Compound & Space group & Case & Functional & Remark & Result & observed \\
\hline
CaOCl & C2/m & sheet, 3 layers & vdW-DF-C09 & - & ionization potential 7.3 eV & - \\
TiSnPt2S8 & P3m1 & neutral Sn interstitial, 36-atom cell & r²SCAN & doubtful: the moment doesn't fit the electron count, so bands are partly filled on this k-mesh & net spin moment of the cell 1.625 μB; largest spin moment on one atom 0.459 μB & - \\
NiSe (nickel selenide) & P-3m1 & nanosheet, 1 layer thick & HSE06 & doubtful & work function 5.0 eV & - \\
Zn4YSr3(1 1 0) surface & P4/mmm & d_slab = 10.6 Å & HSE06 & - & work function 2.9 eV & - \\
Zr3Hf5N8O4 & Imm2 & - & PBEsol & doubtful: it relaxed to a cell whose proportions differ from the given one's by over 8% & mean electronic relative permittivity 5.650; long-wavelength refractive index (mean over directions) 2.377 & - \\
Al6Ni3Ti & Amm2 & - & AM05 & - & theoretical band gap 0.0 eV & - \\
Be3HgTe2S2 & Cmm2 & - & LDA & - & hole mass (harmonic mean over directions) 0.234 m_e & - \\
IrK4O4 & C2/m & O-site N (N_O), 1 in every 16 substituted & HSE06 & - & theoretical widest gap near the Fermi level 2.112 eV; theoretical gap between filled and empty levels 2.112 eV; net spin moment of the cell 9 μB & - \\
Al2GaN3 & I-4m2 & - & AM05 & doubtful: it includes the strain energy of another functional's geometry & formation energy -1.2 eV/atom & - \\
GaCoRuTa(1 1 0) surface & F-43m & d_slab = 4.3 Å & HSE06 & - & theoretical band gap 0.0 eV & - \\
TlCdInBr6 & - & (11-20) film, about 10 Å thick, with Cl for the outermost Br & HSE06 & - & theoretical band gap 4.0 eV & - \\
Zr6AlGa2N3 & C2/m & - & r²SCAN & - & theoretical band gap 0.0 eV & - \\
Pb3ZnSe4 & Pm-3m & - & HISS & doubtful & density of states within about 0.4 eV of the Fermi level 0.108 states/eV per atom & - \\
SnS & P4/nmm & (001) surface, 11.5 Å film & HISS+SOC & - & ionization potential 4.9 eV & SnS (Pnma): ionisation energy = 4.71 eV (single crystal, 300 K, XPS) \\
AlInSe5 & Cc & - & r2SCAN+D3(BJ) & - & formation energy -0.6 eV/atom & - \\
Ga5In2P2As5 & Cm & neutral In vacancy (V_In) (next to 1 As and 3 P), relative to the pure elements, supercell of 42 atoms & r²SCAN & - & formation energy 4.4 eV & - \\
NaCl-type gallium telluride(0 0 1) surface & - & d_slab = 8.7 Å & r2SCAN-L & - & density of states within about 0.2 eV of the Fermi level 0.402 states/eV per atom & - \\
Ba2Au4Ga3Sn & P-4m2 & neutral Ga vacancy (4-fold site), 30-atom cell, from the pure elements & r2SCAN+SOC & doubtful: it includes the strain energy of another functional's geometry & formation energy 0.5 eV & - \\
Ag2S (silver sulfide) & P2_12_12_1 & (0 0 1) face, d_slab = 3.5 Å & r²SCAN & - & theoretical smallest direct gap 0.877 eV & bulk Ag2S (P21/c): band gap = 1.1 eV (approximate value) \\
Mg2C3 (magnesium sesquicarbide) & Pnnm & (0 0 1) face, d_slab = 7.4 Å & LDA & doubtful: it includes the strain energy of another functional's geometry & surface energy 1.2 J/m2 & - \\
Sb4SiSe8 & F-43m & - & HSE06 & - & theoretical band gap 1.1 eV & - \\
EuFCl & P4/nmm & (100) surface, 10.1 Å film & HSEsol & - & ionization potential 3.6 eV & - \\
Ag3Sr2BaO6 & C2/m & - & PBEsol & doubtful: it relaxed to a cell whose proportions differ from the given one's by over 8% & longitudinal speed of sound in a polycrystal 5.042 km/s; transverse speed of sound in a polycrystal 2.773 km/s; elastic Debye temperature 372.1 K & - \\
CaHfO3 & R-3 & (10-11) surface, 9.1 Å film & HSEsol & - & theoretical band gap 4.9 eV & - \\
CoFe4(0 1 0) surface & Fmmm & d_slab = 5.9 Å & optB88-vdW & - & work function 4.8 eV & - \\
TaAg2CuSSe3 & Cm & - & BEEF-vdW & - & formation energy -0.5 eV/atom & - \\
Co2SrN2(1 0 0) surface & I4/mcm & d_slab = 6.0 Å & HISS & - & theoretical band gap 1.0 eV & - \\
Ni2AgIn2 & P-3m1 & - & r²SCAN & - & formation energy 0.0 eV/atom & - \\
Pt2Co(10-10) surface & P-62m & d_slab = 18.9 Å & r²SCAN & - & surface energy 1.8 J/m2 & - \\
AlVAc2O6 & Fm-3m & Al-site Pb (Pb_Al), 1 in every 4 substituted & r²SCAN & - & net spin moment of the cell 9 μB; largest spin moment on one atom 1.963 μB & - \\
Cu3Rh & I4/mmm & Cu-site Fe (Fe_Cu) (site 1 of 2), 1 in every 24 substituted & r²SCAN & - & density of states within about 0.4 eV of the Fermi level 0.690 states/eV per atom; spin polarisation near the Fermi level -14.96 %; net spin moment of the cell 5.855 μB; largest spin moment on one atom 3.409 μB & - \\
AlSI & Pmn2_1 & - & HSE06+D3(BJ) & - & bulk modulus 21 GPa & - \\